Calculated properties

AlMe2Cl adsorbed on amorphous SiO2 with 4.1 Si-CH3 per nm², coverage 0.69 × 10¹⁴ cm⁻², molecular state; r2SCAN+rVV10 (remark: one small patch, and a learned potential made the glass); closest bonding distance of adsorbate Al to surface O 2.05 Å; largest change in aluminum-chlorine bond length on adsorption 0.058 Å; largest change in aluminum-carbon bond length on adsorption 0.021 Å